| formula | symmetry | case | functional | remark | result |
|---|---|---|---|---|---|
| clean (110) surface of tungsten | - | reaction Ru(EtCp)2 → C14H17Ru* + H* (by C-H scission; Ru(EtCp)2 = bis(ethylcyclopentadienyl)ruthenium) at a full inhibitor layer of aniline (bound by aniline → C6H6N* + ½ H2; 2.0 per nm²), 10 Pa gas pressure, 1.48 nm² cell | transition-state theory on r²SCAN+rVV10 | not checked against measurements; with estimated vibrations | Arrhenius activation energy of the surface reaction starting from the adsorbed state at 250 °C 0.24 eV; lg(A/s⁻¹) for the forward reaction of the adsorbed reactant, T = 250 °C 12.6; base-10 logarithm of the unimolecular rate constant from the adsorbed state in s⁻¹ at 250 °C 10.3; decadic logarithm of the reverse reaction rate constant, k in s⁻¹, at 250 °C 4.5; lg of the reactive collision probability at the surface at 250 °C 0.0 |
| 4H-carborundum | - | W_Si, 4H polytype, charge +1, spin 1/2, on the quasi-cubic site of Si, about Cs symmetry, nucleus: W with 4 C at 1.98 to 2.01 Å, part of the defect and with the most spin | DD-PBE0 on HSE06 geometries | transition-metal guests' couplings missed their lab check; much of the isotropic part may be the PAW potential's error; the PAW potential made test molecules' isotropic parts too large; the orbital term is left out, and may be large; the isotropic part lacks core polarization | ¹⁸³W Fermi contact coupling a_iso -99.8 MHz |
| the reaction CCHCH2CCCHCHC* → CCH2CHC* + CCHCHC* on Ru(0001) precovered with 2.0 CN per nm² | - | 1.02 nm² cell | harmonic transition-state theory on RPBE//rev-vdW-DF2 | close to its periodic image, so may depend on the cell's size | base-10 logarithm of the forward reaction rate constant in s⁻¹ at 200 °C 4.2; base-10 logarithm of the forward reaction rate constant in s⁻¹ at 300 °C 5.8; base-10 logarithm of the forward reaction rate constant in s⁻¹ at 400 °C 6.9; base-10 logarithm of the per-site reverse rate constant in s⁻¹ at 300 °C and unit coverages 0.8 |
| gas-phase reaction Ti(NEt2)(OMe)3 → Ti(NEt2)(OMe)2 + OMe | - | - | a collision-limit estimate on PBE0-D3(BJ) | not checked against measurements | log10 k∞ (s⁻¹), upper bound, 200 °C -22.9; log10 k∞ (s⁻¹), upper bound, 300 °C -15.5; log10 k∞ (s⁻¹), upper bound, 400 °C -10.3 |
| amorphous In-Ga-Zn oxide (In:Ga:Zn = 4:2:3) | - | O atom (bonded to 1 In, 1 Ga and 1 Zn; to 2 In, 1 Ga and 1 Zn without the defect; 2.70 Å from the defect) at an O vacancy holding one H (charge -1; as H on metal; the missing O was bonded to 2 In and 2 Zn; nearest metals In at 2.1 Å, Zn at 2.2 Å, Zn at 2.3 Å, In at 2.4 Å and In at 2.8 Å) | HSE06 on r²SCAN geometries | such values missed their lab check; a learned potential made the glass; it may ionize in a larger cell; metals trap two of the electrons, and in HSE06 such forms are almost never as stable as charge +1 | ¹⁷O quadrupole coupling constant (C_Q) 5.27 MHz |
| gaseous TeHF⁻ | - | doublet, anion of: fluorohydridotellurium | ωB97X-D3(BJ) | - | net Hirshfeld charge on the Te atom -0.43 e; net Hirshfeld charge on the H atom -0.05 e; net Hirshfeld charge on the F atom -0.52 e; Hirshfeld ρs(Te) 0.77; Hirshfeld ρs(H) 0.02; Hirshfeld ρs(F) 0.21 |
| Si–N bond cleavage in the silicon nitride cluster model Si(NH₂)₃-N(SiH₃)₂ by HF with HCl in aqueous solution | - | explicit solvation by 3 extra waters, 1 molar etchant in preassociated form, associative channel | PBE0-D3(BJ)/SMD//B3LYP-D4 | this method missed its lab check | ΔG of the reactant complex vs. separated reactants (25 °C) -37.6 kJ/mol; Gibbs free energy change at 25 °C from the separated reactants to transition state 1 (Si-O bond-forming step) -13.6 kJ/mol; free-energy difference at 25 °C (first intermediate, an adduct, minus separated reactants) -31.7 kJ/mol; free energy of the second transition state (2 hydrogen transfers) with respect to the isolated reactants at 25 °C -33.7 kJ/mol; Gibbs free energy change from the separated reactants to the second intermediate, an adduct, at 25 °C -89.9 kJ/mol; ΔG(INT3, adduct) vs. separated reactants at 25 °C -74.8 kJ/mol |
| bixbyite indium sesquioxide | Ia3̄ | N_O–Ge_In complex, charge 0, on the In site with 6 O at 2.18 Å, atom: In with 1 N at 2.15 Å and 5 O at 2.15 to 2.26 Å, 2.1 Å from the defect | HSE06 ΔSCF on r²SCAN geometries | such values missed their lab check, which had only other elements | In 3d BE shift referenced to the same crystallographic site in the pristine host -0.29 eV; In 3d core-level binding energy shift relative to the average over In sites in the perfect crystal -0.27 eV |
| amorphous InGaZnO4 | - | In atom (bonded to 5 O; to 6 O without the defect; 2.51 Å from the defect) at an O vacancy holding two H (charge 0; as two H on metals; the missing O was bonded to 2 In, 1 Ga and 1 Zn; nearest metals Ga at 2.1 Å, In at 2.2 Å, Zn at 2.3 Å, In at 2.5 Å and Zn at 3.2 Å) | r2SCAN meta-GGA | not checked against measurements; a learned potential made the glass; with the core hole its sign may differ | initial-state In 1s core-level binding energy shift relative to the In average in the defect-free film 0.06 eV; initial-state chemical shift of the In 1s XPS binding energy from the same atom's defect-free value 0.09 eV |
| reaction CO2* → CO* + O* on Si-terminated CoSi2(111) precovered with 3.6 CO per nm² | - | simulation cell of 1.12 nm² in the surface plane | RPBE//rev-vdW-DF2 | any barrier to entering the layer is left out | transition-state energy relative to the gas-phase reactant 0.75 eV |
| Si_2Ge≡Si• center near the nitrided SiO₂/Si₀.₇₅Ge₀.₂₅(110) interface (Si₀.₇₅Ge₀.₂₅ strained to match Si) | - | 1.0 Å deep in Si₀.₇₅Ge₀.₂₅, measured from interface 2 | HISS | one site in one model; the same calculation in HSE06 failed its lab check on Si and SiC | Et − Ev (0/-1), Si₀.₇₅Ge₀.₂₅ 0.97 eV |
| N occupying the oxygen site in amorphous 1:2:1 In-Ga-Zn oxide | - | O site, host distances d(O–Ga) = 1.95, 1.98 Å, d(O–Zn) = 2.03 Å, d(O–In) = 2.16 Å, EF = E_CBM, μ = ½E(N₂) and ½E(O₂) | r2SCAN meta-GGA | a learned potential made the glass; not checked against measurements, and a related check on crystals missed; a single hole may be bound too weakly; one site in one model | formation energy of the defect in the 0 charge state 4.68 eV |
| Ge (germanium) | Fd3̄m | V_Ge at the Lomer dislocation core, Burgers vector 1/2⟨110⟩, line along ⟨110⟩, glide plane (001), core structure: 5/7 ring, one defect per 16.1 Å of line | r2SCAN meta-GGA | the crystal between the cell's cores is strongly sheared | separation between the most favourable binding site and the centre of the dislocation core in charge state 0 4.4 angstrom |
| gas-phase dissociative ionization e⁻ + SnMe2(NMe2) → SnMe(NMe2)⁺ + CH3 + 2 e⁻ | - | - | PBE0-D3(BJ)//ωB97X-D3(BJ) | not checked against measurements | minimum energy thermochemically required for the reaction at 0 K 8.61 eV |
| Ne + Au system (two neutral atoms in free space) | - | lowest-energy electronic state found | scalar-relativistic r²SCAN | - | HOMO level at 2 Å separation -5.66 eV; HOMO level at 2.2 Å separation -5.85 eV; HOMO level at 2.4 Å separation -6.01 eV; HOMO level at 2.6 Å separation -6.12 eV; HOMO level at 2.8 Å separation -6.21 eV |
| electron-induced heterolytic cleavage SnFBr₃ → SnFBr₂⁺ + Br⁻ in the gas phase | - | - | r²SCAN-D4//ωB97X-D3(BJ) | not checked against measurements | minimum energy thermochemically required for the reaction at 0 K 8.39 eV |
| OSG (SiCOH) with one methyl group per three Si atoms (modeled as Si₃₀C₁₀O₅₅H₃₀) | - | reaction Si-O + HF → Si-F + H-O of one molecule with one Si-O bond, site selected as typical, Si–O distance 1.61 Å, first shell of 4 O for the attacked Si and 2 Si for the leaving O, Si–O–Si = 132° | r²SCAN+rVV10 | this method missed its lab check on reaction energies; the glass is a bond-switching model | ΔG_rxn (25 °C, each gas at 1 bar) 0.65 eV; ΔG_rxn (400 °C, each gas at 1 bar) 1.23 eV; ΔG_rxn (900 °C, each gas at 1 bar) 1.97 eV |
| first intermediate in the aqueous cleavage of the Si-Ge bond of Si(GeH3)(OH)2-GeH3 (a cluster model of SiGe) by HF2⁻ with NH4⁺ | - | 3 further explicit waters, etchant at 1 mol/L, its parts already together, associative path; at this point: adduct | ωB97M-V/SMD//B3LYP-D4 | - | Wiberg bond index of the Si–Ge bond to the leaving group 0.89; IAO charge on the central Si atom 1.20 e; leaving-germanium IAO charge 0.13 e; Wiberg bond index of the newly formed Si–F bond 0.35 |
| O diffusion along the Σ9 (114)[1-10] symmetric tilt grain boundary in bcc Mo | - | - | RPBE | the same calculation in r2SCAN missed its lab check | Q = E_f + Em along [11̄0] (E_f = 0 if no defect must form) 0.80 eV; Q = E_f + Em along [221̄] (E_f = 0 if no defect must form) 2.18 eV |
| H-covered In0.5Ga0.5P(001)-2×2 | - | band of the wag of PH2 bonded to P (one mode per cell) at the reacting site after the step PH3(g) + H* → PH2* + H2(g) (at a surface P atom; with one H on each dimer), lateral cell size 1.3 nm² | DFT (PBEsol) | the product may have lower forms | ω_harm 676 cm⁻¹ |
| Ga-doped wurtzite Al₀.₆₇Sc₀.₃₃N with Ga on 8.33% of cation sites | - | uniform switching path through layered-hexagonal, (0001) film, ε_biax = 0%, one quasirandom Al₂₈Sc₁₆Ga₄N₄₈ cell | r²SCAN+rVV10 | - | volume per cation site (TS) 20.89 Å^3; c/a ratio at the transition state 1.385; calculated energy gap (at the transition state) 1.87 eV |
| amorphous In-Ga-Zn-O (In:Ga:Zn = 1:3:6) | - | Zn atom (bonded to 4 O; to 3 O without the defect; 2.63 Å from the defect) at interstitial H (charge -1; as a hydroxyl; nearest metals Zn at 2.5 Å, Zn at 2.6 Å, Zn at 2.7 Å, Ga at 2.8 Å and Ga at 2.8 Å) | LAK on r²SCAN geometries | such values missed their lab check; a learned potential made the glass; metals trap two of the electrons, and in HSE06 such forms are almost never as stable as charge +1 | ⁶⁷Zn quadrupolar coupling constant C_Q 28.5 MHz |
| noncentrosymmetric orthorhombic Pca2₁ polymorph of HfO₂ | - | (111) film, -1% biaxial strain, homogeneous switching via the tetragonal phase | DFT-LDA | not checked against measurements | activation barrier for ferroelectric switching 77.5 meV per formula unit; Ps along c (ΔP/2) 58.8 μC cm⁻² |
| amorphous Si3N4 with 4.3 NH2 and 4.3 NH per nm² | - | reaction MeSO3H → CH3SO3* + H* (MeSO3H = methanesulfonic acid), 1.16 nm² cell, gas at 10 Pa | transition-state theory on rev-vdW-DF2//r²SCAN+rVV10 | this method missed its lab check on sticking probabilities; its edge-sharing tetrahedra may be unusually reactive; no saddle was found; one patch of a glass that a learned potential made; the slab has a lower form | log₁₀ of the forward reaction rate per surface site (s⁻¹) at 250 °C, back reaction ignored 4.4 |
| aqueous half-reaction [Cu(C3H5NO2S)(H2O)3] + e⁻ ⇌ [Cu(C3H5NO2S)(H2O)]⁻ + 2 H2O | - | ligand, in any protonation state: L-cysteinate | PBE0-D3(BJ)/SMD//B3LYP-D4 with no outer waters and a literature proton hydration energy | the same calculation in ωB97M-V/SMD missed its lab check; the method's mean absolute error on like measurements is 0.38 V | E° vs SHE -0.13 V |
| the gas-phase ion-pair formation e⁻ + AlHBr → AlH⁺ + Br⁻ + e⁻ | - | - | ωB97M-V//ωB97X-D3(BJ) | not checked against measurements | minimum energy thermochemically required for the reaction at 0 K 7.74 eV |
| Cu(acac)2* on the Cu(111) surface | - | acac: acetylacetonate | detailed balance with unit sticking on optB88-vdW//rev-vdW-DF2 | the same calculation in rev-vdW-DF2 missed its lab check on binding energies | log10 of the rate constant for desorption in s⁻¹ at 200 °C -1.0; log10 of the rate constant for desorption in s⁻¹ at 300 °C 2.2; log10 of the rate constant for desorption in s⁻¹ at 400 °C 4.5 |
| gaseous SiCl2(CH2CH2CH3)(OSiH2OSiH2OSiH2OSiH2Cl) | - | - | ωB97X-D3(BJ) | - | μ 1.08 D |
| (110) surface of ZnF₂ | - | reaction Zn* + F* + Ga(NMe2)3(g) → Zn(NMe2)* + GaF(NMe2)2(g) at a top Zn atom (originally bonded to 5 F), lateral cell area of 1.65 nm² | HSE06-D3(BJ)//r²SCAN+rVV10 | not checked against measurements | reaction energy for uptake of the ligand 0.44 eV |
| Al(CH₃)Cl₂ adsorbate on Rh(111) | - | - | RPBE//rev-vdW-DF2 | the same calculation in rev-vdW-DF2 missed its lab check | adsorption energy, with more negative values meaning stronger binding -0.84 eV; E_f (vs. Al(s), CH₄(g), HCl(g), H₂(g)) -2.26 eV |
| the gas-phase reaction AlEt3(NH2Me) → AlEt3 + MeNH2 | - | - | PBE0-D3(BJ) | this method missed its lab check | bond dissociation enthalpy at 298 K 113.9 kJ/mol; reaction entropy at 298 K and 1 bar 168 J/(mol K) |
| beryllium interstitial in amorphous Al₂O₃ | - | charge +2, Fermi level at the gap centre, ⟨lowest-energy site⟩ averaged over the simulation cells | DD-PBE0 on r²SCAN geometries | not checked against measurements; a learned potential made the glass; the glass settled further in some cells | solution energy relative to a free Be atom -6.73 eV |